We ran CCSD(T) with measured sublimation enthalpies on the reaction NiCp(NO)(g) + 5/2 N2H4(g) → Ni(s) + 5 HCN(g) + 5 H2(g) + NO(g) and found that its ΔH_rxn(298 K) is 3.70 eV.
When the reaction Co(iPr-amd)2(g) + 6 HCHO(g) → Co(s) + 6 C2H2(g) + 4 HCN(g) + 6 CO(g) + 15 H2(g) (iPr-amd: N,N'-diisopropylacetamidinate) is calculated with ωB97M(2) with measured sublimation enthalpies (remark: the same calculation in ωB97M-V missed its lab check), the ΔH_rxn(298 K) is 21.82 eV.
When the reaction Ru(PhEt)(chd)(g) + O3(g) → Ru(s) + PhEt(g) + C6H6(g) + O2(g) + H2O(g) (PhEt: ethylbenzene, chd: 1,3-cyclohexadiene) is calculated with ωB97M(2) with measured sublimation enthalpies (remark: the same calculation in ωB97M-V missed its lab check), the ΔH_rxn(298 K) is -4.71 eV.